DFT results

1. ordered AlP0.5As0.5 (11-20) surface in R3m, slab thickness = 5.9 Å: DFT-r2SCAN electron affinity χ 5.0 eV
2. scandia (Sc2O3) in P-3m1, (0001) slab, slab thickness = 16.6 Å: DFT-PBE electron affinity χ 3.3 eV